a shorted MIM capacitor with a wurtzite Ga0.67Sc0.33N(0001) dielectric and Ir(111) electrodes (monodomain ferroelectric 8 cation layers thick, fcc Ir strained to be commensurate with it, less abundant cation ordered into zigzag chains, sharp interfaces) was studied in PBEsol with a finer k-mesh on r²SCAN+rVV10 geometries (remark: the same calculation in r2SCAN+rVV10 missed its lab check; includes any change in the interface's bonding), where its ΔφBn on switching P from pointing toward the electrode to pointing away from it equals -0.50 eV.
tetragonal (P4mm) PbZr0.5Ti0.5O3(001) sandwiched between short-circuited Al(001) electrodes (16 cation planes thick, ending in (Zr,Ti)O2 below and PbO above, ordered alloy, fcc Al strained to fit the film, abrupt single-domain model, at the bottom electrode) was studied in PBEsol with a finer k-mesh on r²SCAN+rVV10 geometries (remark: the same calculation in r2SCAN+rVV10 missed its lab check; an electrode reconstructed; carriers spilled into the film in r2SCAN+rVV10, so barriers and fields reflect a pinned band edge, not the interface; includes any change in the interface's bonding), where its ΔφBn on switching P from pointing toward the electrode to pointing away from it equals -0.54 eV.
Within TASK on r²SCAN+rVV10 geometries, a shorted capacitor of wurtzite Al0.67Sc0.33N (0001) between Mo(110) electrodes (8 cation planes thick, ordered alloy with zigzag chains of the rarer cation, bcc Mo strained to fit the film, single domain, with Y in place of all the outermost cations at its top interface, at the bottom electrode) (remark: the same calculation in r2SCAN+rVV10 missed its lab check; an interface reacted; carriers spilled into the film in r2SCAN+rVV10, so barriers and fields reflect a pinned band edge, not the interface; includes any change in the interface's bonding) is found to have a ΔφBn on switching P from pointing toward the electrode to pointing away from it of -0.57 eV.
a wurtzite-type GaN(0001) capacitor with N-terminated VN(111) electrodes at zero bias (8 cation layers thick, rock-salt VN strained to match the film, abrupt interfaces, single domain) was studied in RPBE on r²SCAN+rVV10 geometries (remark: the same calculation in r2SCAN+rVV10 missed its lab check; an electrode reconstructed; sensitive to spin; includes any change in the interface's bonding), where its ΔφBn on switching P from pointing toward the electrode to pointing away from it equals -0.26 eV.
a polar Pca2_1 ZrO2(001) slab between the (110) faces of two chromium electrodes shorted together (body-centred cubic Cr strained onto a film of 8 cation planes, atomically abrupt contacts, single-domain state, zero of polarisation at cubic fluorite) was studied in RPBE on r²SCAN+rVV10 geometries (remark: the same calculation in r2SCAN+rVV10 missed its lab check; includes any change in the interface's bonding), where its ΔφBn on switching P from pointing toward the electrode to pointing away from it equals 0.14 eV.
Within r²SCAN+rVV10, a shorted capacitor of polar (Pca21) ZrO2 (001) between Ti-ended TiN(111) electrodes (8 cation planes thick, rock-salt TiN strained to fit the film, abrupt single-domain model, polarization counted from cubic fluorite, with 1/2 O removed for each outermost cation at its top interface, at the bottom electrode) (remark: this method missed its lab check; a band edge is near the Fermi level in r2SCAN+rVV10, so carriers may spill into the film; electrons in the film probably pin an interface's barrier; includes any change in the interface's bonding) is found to have a ΔφBn on switching P from pointing toward the electrode to pointing away from it of 0.27 eV.
Within r²SCAN+rVV10, a shorted MIM capacitor with a wurtzite AlN(0001) dielectric and Pt(111) electrodes (8 cation planes thick, fcc Pt strained to fit the film, abrupt single-domain model, with 1/3 N removed for each outermost cation at its top interface, at the top electrode) (remark: this method missed its lab check; an electrode reconstructed; includes any change in the interface's bonding) is found to have a ΔφBn on switching P from pointing toward the electrode to pointing away from it of 1.49 eV and an effective interfacial screening length of 0.050 Å.
Within PBEsol with a finer k-mesh on r²SCAN+rVV10 geometries, FE HfO2(001) (Pca2_1) between Si-terminated WSi2(001) plates with no voltage across them (8 cation planes thick, tetragonal WSi2 strained to fit the film, abrupt single-domain model, polarization counted from cubic fluorite) (remark: the same calculation in r2SCAN+rVV10 missed its lab check; includes any change in the interface's bonding) is found to have a ΔφBn on switching P from pointing toward the electrode to pointing away from it of -0.93 eV.
Within r²SCAN+rVV10, a polar Pca2_1 HfO2(111) slab between the (0001) faces of two ruthenium electrodes shorted together (6 cation planes thick, hcp Ru strained to fit the film, abrupt single-domain model, polarization counted from cubic fluorite, with 1/2 O removed and 1/2 F added for each outermost cation at its top interface, at the bottom electrode) (remark: this method missed its lab check; includes any change in the interface's bonding) is found to have a ΔφBn on switching P from pointing toward the electrode to pointing away from it of -0.27 eV and an effective interfacial screening length of -0.034 Å.
an orthorhombic (Pca2_1) Hf0.5Zr0.5O2(001) ferroelectric capacitor with N-terminated TiN(111) electrodes at zero bias (8 cation planes thick, ordered alloy, rock-salt TiN strained to fit the film, abrupt single-domain model, polarization counted from cubic fluorite, with 1/2 O added and 1/2 H added for each outermost cation at its top interface, at the bottom electrode) was studied in TASK on r²SCAN+rVV10 geometries (remark: the same calculation in r2SCAN+rVV10 missed its lab check; an electrode reconstructed; includes any change in the interface's bonding), where its ΔφBn on switching P from pointing toward the electrode to pointing away from it equals -2.41 eV.
Within PBEsol on r²SCAN+rVV10 geometries, a (001)-oriented ferroelectric Hf0.5Zr0.5O2 film (Pca2_1) sandwiched between short-circuited TaN(001) electrodes (ordered alloy, 8 cation layers thick, TaN (NaCl structure) strained to the film's in-plane lattice, single-domain state, abrupt interfaces, polarization zero at cubic fluorite) (remark: the same calculation in r2SCAN+rVV10 missed its lab check; the electrode is strained by up to 6.9%; includes any change in the interface's bonding) is found to have a ΔφBn on switching P from pointing toward the electrode to pointing away from it of 0.43 eV.
Within spin-polarized r²SCAN+rVV10 on geometries relaxed without spin, a shorted ferroelectric capacitor with P4mm PbZr0.5Ti0.5O3(001) meeting the terminal Co plane of CoAl(001) at both interfaces (16 cation planes thick, ending in (Zr,Ti)O2 below and PbO above, ordered alloy, CsCl-type CoAl strained to fit the film, abrupt single-domain model, at the bottom electrode) (remark: the same calculation in r2SCAN+rVV10 missed its lab check; sensitive to spin; a band edge is near the Fermi level in r2SCAN+rVV10, so carriers may spill into the film; includes any change in the interface's bonding) is found to have a ΔφBn on switching P from pointing toward the electrode to pointing away from it of 0.97 eV.
Within TASK on r²SCAN+rVV10 geometries, a shorted capacitor of polar (Pca21) Hf0.5Zr0.5O2 (001) between W(001) electrodes (8 cation planes thick, ordered alloy, bcc W strained to fit the film, abrupt single-domain model, polarization counted from cubic fluorite) (remark: the same calculation in r2SCAN+rVV10 missed its lab check; the electrode is strained by up to 5.2%; includes any change in the interface's bonding) is found to have a ΔφBn on switching P from pointing toward the electrode to pointing away from it of -0.34 eV.
a shorted MIM capacitor with a wurtzite Al0.67Sc0.33N(0001) dielectric and Nb(111) electrodes (8 cation layers thick, ordered alloy with zigzag minority-cation chains, bcc Nb strained to match the film, abrupt interfaces, single domain) was studied in PBEsol on r²SCAN+rVV10 geometries (remark: the same calculation in r2SCAN+rVV10 missed its lab check; the electrode is strained by up to 5.3%; includes any change in the interface's bonding), where its ΔφBn on switching P from pointing toward the electrode to pointing away from it equals 0.22 eV.
a short-circuited capacitor of tetragonal P4mm BaTiO3(001) with VN(001) electrodes (16 cation planes thick, ending in TiO2 below and BaO above, rock-salt VN strained to fit the film, abrupt single-domain model, at the bottom electrode) was studied in spin-polarized r²SCAN+rVV10 on geometries relaxed without spin (remark: the same calculation in r2SCAN+rVV10 missed its lab check; carriers spilled into the film in r2SCAN+rVV10, so barriers and fields reflect a pinned band edge, not the interface; includes any change in the interface's bonding), where its ΔφBn on switching P from pointing toward the electrode to pointing away from it equals -0.06 eV.
a polar Pca2_1 Hf0.5Zr0.5O2(001) slab between the (110) faces of two molybdenum electrodes shorted together (8 cation planes thick, ordered alloy, bcc Mo strained to fit the film, abrupt single-domain model, polarization counted from cubic fluorite, with 1/2 O added for each outermost cation at its top interface, at the top electrode) was studied in PBEsol with a finer k-mesh on r²SCAN+rVV10 geometries (remark: the same calculation in r2SCAN+rVV10 missed its lab check; includes any change in the interface's bonding), where its ΔφBn on switching P from pointing toward the electrode to pointing away from it equals -0.20 eV.
Within TASK on r²SCAN+rVV10 geometries, tetragonal (P4mm) PbZr0.5Ti0.5O3(001) sandwiched between short-circuited Au(001) electrodes (16 cation planes thick, ending in (Zr,Ti)O2 below and PbO above, ordered alloy, fcc Au strained to fit the film, abrupt single-domain model, at the top electrode) (remark: the same calculation in r2SCAN+rVV10 missed its lab check; sensitive to the k-mesh; includes any change in the interface's bonding) is found to have a ΔφBn on switching P from pointing toward the electrode to pointing away from it of 1.74 eV.
tetragonal (P4mm) PbZr0.5Ti0.5O3(001) sandwiched between short-circuited Ni(001) electrodes (single domain, 17 cation planes ending in PbO, alloy in an ordered configuration, fcc Ni strained to the film's lattice) was studied in r²SCAN+rVV10 (remark: this method missed its lab check; an interface reacted; includes any change in the interface's bonding), where its ΔφBn on switching P from pointing toward the electrode to pointing away from it equals 0.07 eV and its effective interfacial screening length equals 0.004 Å.
a polar Pca2_1 ZrO2(111) slab between the (0001) faces of two ruthenium electrodes shorted together (6 cation planes thick, hcp Ru strained to fit the film, abrupt single-domain model, polarization counted from cubic fluorite, with 1/2 O removed and 1/2 F added for each outermost cation at its top interface, at the top electrode) was studied in TASK on r²SCAN+rVV10 geometries (remark: the same calculation in r2SCAN+rVV10 missed its lab check; includes any change in the interface's bonding), where its ΔφBn on switching P from pointing toward the electrode to pointing away from it equals -0.36 eV.
Within r²SCAN+rVV10, a shorted capacitor of wurtzite Al0.75Y0.25N (0001) between Ni(111) electrodes (8 cation planes thick, ordered alloy with zigzag chains of the rarer cation, fcc Ni strained to fit the film, abrupt single-domain model) (remark: this method missed its lab check; includes any change in the interface's bonding) is found to have a ΔφBn on switching P from pointing toward the electrode to pointing away from it of -0.42 eV and an effective interfacial screening length of -0.016 Å.
Within TASK on r²SCAN+rVV10 geometries, a polar Pca2_1 ZrO2(001) slab between the (110) faces of two tungsten electrodes shorted together (8 cation planes thick, bcc W strained to fit the film, abrupt single-domain model, polarization counted from cubic fluorite, with 1/2 H added for each outermost cation at its top interface, at the bottom electrode) (remark: the same calculation in r2SCAN+rVV10 missed its lab check; includes any change in the interface's bonding) is found to have a ΔφBn on switching P from pointing toward the electrode to pointing away from it of -0.38 eV.
a shorted Hf0.5Zr0.5O2-based FeCAP (Pca21 phase, (111) orientation) with Ir(111) electrodes (6 cation planes thick, ordered alloy, fcc Ir strained to fit the film, abrupt single-domain model, polarization counted from cubic fluorite, with 1 O added for each outermost cation at its top interface, at the top electrode) was studied in RPBE on r²SCAN+rVV10 geometries (remark: the same calculation in r2SCAN+rVV10 missed its lab check; includes any change in the interface's bonding), where its ΔφBn on switching P from pointing toward the electrode to pointing away from it equals 0.10 eV.
Within LDA on r²SCAN+rVV10 geometries, a capacitor stack at 0 V (film: wurtzite AlN (0001), both electrodes: Ru (0001)) (8 cation planes thick, hcp Ru strained to fit the film, abrupt single-domain model, with 1/3 H added for each outermost cation at its top interface, at the top electrode) (remark: the same calculation in r2SCAN+rVV10 missed its lab check; sensitive to the k-mesh; includes any change in the interface's bonding) is found to have a ΔφBn on switching P from pointing toward the electrode to pointing away from it of -0.04 eV.
a wurtzite-type AlN(0001) capacitor with Ti-terminated TiN(111) electrodes at zero bias (8 cation planes thick, rock-salt TiN strained to fit the film, abrupt single-domain model, with 2/3 N added for each outermost cation at its top interface, at the top electrode) was studied in TASK on r²SCAN+rVV10 geometries (remark: the same calculation in r2SCAN+rVV10 missed its lab check; an electrode reconstructed; includes any change in the interface's bonding), where its ΔφBn on switching P from pointing toward the electrode to pointing away from it equals 0.24 eV.
Within TASK on r²SCAN+rVV10 geometries, tetragonal (P4mm) PbZr0.5Ti0.5O3(001) sandwiched between short-circuited Pd(001) electrodes (single domain, 17 cation planes ending in PbO, alloy in an ordered configuration, fcc Pd strained to the film's lattice) (remark: the same calculation in r2SCAN+rVV10 missed its lab check; an interface reacted; includes any change in the interface's bonding) is found to have a ΔφBn on switching P from pointing toward the electrode to pointing away from it of -0.25 eV.
Within LDA on r²SCAN+rVV10 geometries, a polar Pca2_1 ZrO2(001) slab between the (110) faces of two molybdenum electrodes shorted together (8 cation planes thick, bcc Mo strained to fit the film, abrupt single-domain model, polarization counted from cubic fluorite, with 1/2 O removed for each outermost cation at its top interface, at the top electrode) (remark: the same calculation in r2SCAN+rVV10 missed its lab check; includes any change in the interface's bonding) is found to have a ΔφBn on switching P from pointing toward the electrode to pointing away from it of 0.25 eV.
Within PBEsol on r²SCAN+rVV10 geometries, a shorted capacitor of tetragonal (P4mm) PbZr0.5Ti0.5O3 (001) between Rh-ended RhAl(001) electrodes (17 cation planes thick, ending in (Zr,Ti)O2, ordered alloy, CsCl-type RhAl strained to fit the film, abrupt single-domain model) (remark: the same calculation in r2SCAN+rVV10 missed its lab check; the electrode is strained by up to 5.2%; carriers spilled into the film in r2SCAN+rVV10, so barriers and fields reflect a pinned band edge, not the interface; includes any change in the interface's bonding) is found to have a ΔφBn on switching P from pointing toward the electrode to pointing away from it of 1.32 eV.
Within TASK on r²SCAN+rVV10 geometries, a shorted Hf0.5Zr0.5O2-based FeCAP (Pca21 phase, (111) orientation) with Rh(111) electrodes (6 cation planes thick, ordered alloy, fcc Rh strained to fit the film, abrupt single-domain model, polarization counted from cubic fluorite, with 1/2 N added for each outermost cation at its top interface, at the bottom electrode) (remark: the same calculation in r2SCAN+rVV10 missed its lab check; includes any change in the interface's bonding) is found to have a ΔφBn on switching P from pointing toward the electrode to pointing away from it of -0.06 eV.
Within PBEsol with a finer k-mesh on r²SCAN+rVV10 geometries, an orthorhombic (Pca2_1) HfO2(001) ferroelectric capacitor with Nb-terminated NbN(111) electrodes at zero bias (thickness: 8 cation planes, electrodes: NbN (B1) strained to the film, model: abrupt single-domain, P reference: cubic fluorite) (remark: the same calculation in r2SCAN+rVV10 missed its lab check; includes any change in the interface's bonding) is found to have a ΔφBn on switching P from pointing toward the electrode to pointing away from it of -0.82 eV.
Within PBEsol on r²SCAN+rVV10 geometries, a shorted capacitor of wurtzite Al0.67Sc0.33N (0001) between Pt(111) electrodes (8 cation planes thick, ordered alloy with zigzag chains of the rarer cation, fcc Pt strained to fit the film, single domain, with 1/3 F added for each outermost cation at its top interface, at the bottom electrode) (remark: the same calculation in r2SCAN+rVV10 missed its lab check; an interface reacted; includes any change in the interface's bonding) is found to have a ΔφBn on switching P from pointing toward the electrode to pointing away from it of -0.43 eV.
a shorted MIM capacitor with a wurtzite Al0.86Sc0.14N(0001) dielectric and Rh(111) electrodes (monodomain ferroelectric 8 cation layers thick, fcc Rh strained to be commensurate with it, less abundant cation ordered into zigzag chains, sharp interfaces) was studied in PBEsol on r²SCAN+rVV10 geometries (remark: the same calculation in r2SCAN+rVV10 missed its lab check; includes any change in the interface's bonding), where its ΔφBn on switching P from pointing toward the electrode to pointing away from it equals -0.10 eV.
Within spin-polarized r²SCAN+rVV10 on geometries relaxed without spin, a shorted capacitor of wurtzite Ga0.67Sc0.33N (0001) between CoAl(110) electrodes (8 cation planes thick, ordered alloy with zigzag chains of the rarer cation, CsCl-type CoAl strained to fit the film, abrupt single-domain model) (remark: the same calculation in r2SCAN+rVV10 missed its lab check; the electrode is strained by up to 6.6%; includes any change in the interface's bonding) is found to have a ΔφBn on switching P from pointing toward the electrode to pointing away from it of -0.75 eV.